With binary-encounter-Bethe (BEB) theory on Hartree-Fock orbitals with an ωB97M-V threshold, we obtain for gaseous RuMeCl (name: chloro(methyl)ruthenium) (remark: not checked against measurements; Hartree-Fock's electronic state may differ from DFT's; a ground state's spin is unsure) an electron-impact ionization rate coefficient (Maxwellian electrons, kT = 2 eV) of 2.8e-16 m³/s, an electron-impact ionization rate coefficient (Maxwellian electrons, kT = 3 eV) of 2.3e-15 m³/s, an electron-impact ionization rate coefficient (Maxwellian electrons, kT = 5 eV) of 1.5e-14 m³/s and an electron-impact ionization rate coefficient (Maxwellian electrons, kT = 10 eV) of 7.9e-14 m³/s. Calculations on the hafnium silicate model compound Si(OH)₃-OHf(OH)₃ undergoing Si–O cleavage by HF combined with H₃O⁺ in aqueous medium (with 3 extra water molecules treated explicitly, 1 mol L⁻¹ preassembled etchant, via an associative pathway) with LC-ωPBE-D3(BJ)/SMD//B3LYP-D4 (remark: this method missed its lab check; includes the metal's uptake of water; the metal may hold too few waters; forms with a further bridge, which can be much lower, were left out) yield a Gibbs energy of the reactant complex relative to the separated reactants (25 °C) of -87.1 kJ/mol, a Gibbs energy of the first intermediate relative to the separated reactants (adduct, 25 °C) of -59.6 kJ/mol, a Gibbs energy of the second transition state relative to the separated reactants (2 H transfers, 25 °C) of -26.1 kJ/mol, a Gibbs energy of the second intermediate relative to the separated reactants (adduct, 25 °C) of -66.1 kJ/mol, a Gibbs energy of the third transition state relative to the separated reactants (Si-O breaks, 25 °C) of -37.9 kJ/mol and a Gibbs energy of the product complex relative to the separated reactants (25 °C) of -66.5 kJ/mol. Calculations on the reaction Ir(C2H4)(acac)* → Ir(acac)* + C2H4* on Ir(111) (acac: acetylacetonate) with harmonic transition-state theory on RPBE//rev-vdW-DF2 (remark: the barrier may be too low, as DFT didn't follow the whole path) yield a log10 of the forward rate constant in s⁻¹ (200 °C) of 3.1, a log10 of the forward rate constant in s⁻¹ (300 °C) of 4.8, a log10 of the forward rate constant in s⁻¹ (400 °C) of 6.0 and a log10 of the backward rate constant in s⁻¹ (300 °C, per site at unit coverages) of 5.9. Calculations on HfCl4 adsorbed on a full inhibitor layer of 3-hexyne (bound by hexyne → C6H9* + ½ H2; 3.4 per nm²) on bare Co(0001) (1.47 nm² cell, gas at 10 Pa) with transition-state theory on rev-vdW-DF2//r2SCAN+rVV10 (remark: not checked against measurements; with estimated vibrations) yield a log10 of the equilibrium fractional coverage by the intact molecule, ignoring reactions (250 °C) of -10.0. Calculations on a lone Br atom on a single substrate-free layer of pristine 2D h-BN with rev-vdW-DF2 on r2SCAN+rVV10 geometries (remark: r2SCAN+rVV10 missed the one such barrier measured; bonds of the sheet break open; the atom probably desorbs more easily than it passes; partly strain, at r2SCAN+rVV10's lattice constant) yield a barrier to pass through the sheet from where it lands of 10.02 eV. Calculations on interstitial B in RuSi [Pm-3m] (most stable site, B next to 2 Si and 4 Ru, B taken from α-rhombohedral B) with RPBE on rescaled r2SCAN geometries (remark: not checked against measurements) yield a solution energy (without zero-point energy) of 2.49 eV. With GGA-PBEsol, we obtain for a single adsorbed Mo atom on Mo(110) surface-alloyed with In to 25% of the top layer (remark: the same calculation in r2SCAN+rVV10 missed its lab check on metal adatoms; the added element's arrangement is assumed) an adsorption energy from the free atom (negative if bound) of -5.650 eV. Calculations on Si(100)-(2×1), with one Br on each dimer atom with r2SCAN+rVV10 (remark: a thin slab's edges, which may be those of its other face) yield a valence band maximum relative to the vacuum level of -5.89 eV and a conduction band minimum relative to the vacuum level of -4.67 eV. With rev-vdW-DF2, we obtain for an ordered monolayer of the phosphonic acid C4H11O3P (R-PO(OH)2 → RPO3H* + ½ H2, R = butyl) on pristine (110) facet of Ta (3.72 molecules per square nanometre, with 2 in the computational cell) (remark: this kind of calculation missed its lab check) a monolayer thickness (from the uncoated surface's top atom to the molecules', not counting H) of 6.3 Å. Calculations on gallium-site manganese in ZnGaInO₄ [P2/m, no. 10] (Ga and Zn ordered in rows, charge +1, spin 3/2, about Cs symmetry, nucleus: Ga with 5 O at 1.86 to 2.17 Å, 3.36 Å from the atom with the most spin, mean of 2 alike) with DD-PBE0 on HSE06 geometries (remark: the isotropic part lacks core polarization) yield an isotropic ⁶⁹Ga hyperfine coupling a of 21.8 MHz and an axial ⁶⁹Ga hyperfine coupling b (A∥ = a + 2b) of 1.34 MHz. With optB88-vdW//rev-vdW-DF2, we obtain for the reaction ZrI4* + Si* → ZrI3* + SiI* on Si-terminated ZrSi2(021) (axes c < a < b) (remark: the same calculation in rev-vdW-DF2 missed its lab check) an activation barrier from the separately adsorbed reactants of 0.34 eV. Calculations on ytterbium-doped AlN, rocksalt phase, doping level 16.7% of cation sites (zero stress, one Al₄₀Yb₈N₄₈ special quasirandom structure (SQS)) with GGA-PBEsol (remark: not checked against measurements) yield a lattice constant a of 4.206 Å. Calculations on an ordered monolayer of the carboxylic acid C13H10O2 (R-COOH → RCOO* + ½ H2, R = biphenyl-4-yl) on clean TiN(100) surface (3.74 molecules per square nanometre, with 1 in the computational cell) with r2SCAN+rVV10 on rev-vdW-DF2 geometries (remark: not checked against measurements) yield a reaction energy per molecule (from the uncoated surface and the gas, negative if favourable) of -3.14 eV and a work function of the uncoated surface of 2.79 eV. Calculations on a pair of neutral P and Pb atoms in vacuum (unrestricted formalism, lowest electronic state obtained) with scalar-relativistic r2SCAN yield an expectation value of S² (0.3 Å apart) of 3.75, an expectation value of S² (0.35 Å apart) of 3.76, an expectation value of S² (0.4 Å apart) of 3.76, an expectation value of S² (0.45 Å apart) of 3.75, an expectation value of S² (0.5 Å apart) of 3.76 and an expectation value of S² (0.6 Å apart) of 0.76. With PBEsol ΔSCF on r2SCAN+rVV10 geometries, we obtain for a Hf atom (bonded to 4 Cl, and to Ge of the surface) of intact adsorbed HfCl4 on adsorbate-free Ge(100) with buckled Ge-Ge dimers in a p(2×2) arrangement (0.78 nm⁻² coverage) (remark: not checked against measurements; less sure, as electrons probably drifted into a level that the hole pulls down; less sure for a transition metal in a compound) a core-level Hf 4f7/2 binding-energy shift (relative to Hf bonded to 4 Cl in gaseous HfCl4) of -2.81 eV. With RPBE//r2SCAN+rVV10, we obtain for the reaction Hf(HCOO)* + F* + HCOOH(g) → Hf(HCOO)2* + HF(g) at a top Hf atom (originally bonded to already come out onto the surface, 6.3 Å from its site, and has 6 F) on fluorinated (1̄11) surface of monoclinic HfO₂ with 18.3 F atoms per nm² (rebuilt surface geometry, in-plane cell area 1.31 nm²) (remark: not checked against measurements; the surface has many rebuilt forms, and lower ones may exist; the surface is metastable, as it has a lower form) a reaction energy of the ligand's uptake of 0.07 eV. With ωB97M-V//r2SCAN+rVV10, we obtain for GaEt3 adsorbed on hydroxylated bixbyite Y2O3(111), with 3.1 bridging OH per nm² (molecular adsorption, coverage 0.52 nm⁻²) (remark: not checked against measurements) an adsorption energy (negative if bound) of -2.12 eV. With harmonic transition-state theory on rev-vdW-DF2, we obtain for *SiClN(CH₃)₂ → *SiN(CH₃)₂ + *Cl on the Si/Ti-terminated Ti₅Si₃(0001) facet (remark: this method missed its lab check on barriers; the program warned about an electronic state) a log10 of the forward rate constant in s⁻¹ (200 °C) of 0.6, a log10 of the forward rate constant in s⁻¹ (300 °C) of 2.8, a log10 of the forward rate constant in s⁻¹ (400 °C) of 4.4 and a log10 of the backward rate constant in s⁻¹ (300 °C, per site at unit coverages) of -5.7. Calculations on MoO2Cl2 adsorbed on hydroxylated monoclinic HfO2(-111), with 2.3 terminal OH and 2.3 bridging OH per nm² (1.31 nm² cell, gas at 10 Pa) with transition-state theory on r2SCAN+rVV10 (remark: not checked against measurements) yield a log10 of the equilibrium fractional coverage by the intact molecule, ignoring reactions (250 °C) of 0.0. With LC-ωPBE-D3(BJ)/SMD//B3LYP-D4, we obtain for Ti–O scission in TiO₂ by NH₂OH(aq) (attacking atom: O, cluster model: Ti(OH)₃-OTi(OH)₃) (extra explicit H2O: 3, etchant: 1 mol/L, pathway: direct, no adduct) (remark: this method missed its lab check; rough, as its top isn't a saddle; a lower path may exist; the metal has fewer neighbors than in many solids, so may react far more easily than its film; the metal may hold too few waters; ωB97M-V's barriers on metals are below measured ones; forms with a further bridge, which can be much lower, were left out) a Gibbs energy barrier at 25 °C (largest rise from the reactants or any minimum reached first, even off the path) of 32.5 kJ/mol and a log10 of the Eyring rate per bond in s⁻¹ (25 °C, 1 mol/L of etchant) of 7.1. With rev-vdW-DF2//r2SCAN+rVV10, we obtain for the reaction MoOF3* + H2 → MoHF3(OH)* on N-bound MoOF₃ fragment from the reaction of MoOF₄ with surface N-H (byproduct HF) on amorphous Si₃N₄ having 4.3 NH₂ and 4.3 NH per nm² (surface cell area 1.16 nm²) (remark: not checked against measurements; its edge-sharing tetrahedra may be unusually reactive; one patch of a glass that a learned potential made; the slab has a lower form) an activation barrier (from the adsorbed state) of 2.27 eV, a transition-state energy (relative to the separated reactants) of 2.19 eV and a reaction energy (from the separated reactants to the adsorbed products) of 1.32 eV. Calculations on fluorine in an interstitial position neighboring fluorine in an interstitial position in α-quartz SiO₂ [P3₂21, no. 154] (charge -1, spin 1/2, about C1 symmetry, nucleus: O with 2 Si at 1.63 to 1.75 Å, 2.25 Å from the atom with the most spin) with HSE (remark: this charge is never the stable one; HSE06, which gave the structure, may spread the hole too far) yield a principal ¹⁷O hyperfine value (smallest in size) of 15.8 MHz, a principal ¹⁷O hyperfine value (middle in size) of 15.9 MHz, a principal ¹⁷O hyperfine value (largest in size) of -162 MHz and a core-polarization part of the isotropic ¹⁷O hyperfine coupling of 49.3 MHz. Calculations on the aqueous reaction HCl + Si(OH)4 → H2O + SiCl(OH)3 (undissociated molecules at 1 mol/L in pure water, no explicit solvent) with PBE0-D3(BJ)/SMD//B3LYP-D4 (remark: checked against only a few measurements) yield a Gibbs energy of reaction at 25 °C of 4.7 kJ/mol. Calculations on the aqueous equilibrium [Ag(S2O3)(H2O)]⁻ + S2O3²⁻ ⇌ [Ag(S2O3)2]³⁻ + H2O (ligand, in any protonation state: thiosulfate) with PBE0-D3(BJ)/SMD//B3LYP-D4 with no outer waters (remark: the same calculation in ωB97M-V/SMD missed its lab check; the method's mean absolute error on like measurements is 8.8 log units) yield a log10 of the binding constant at 25 °C of 12.5.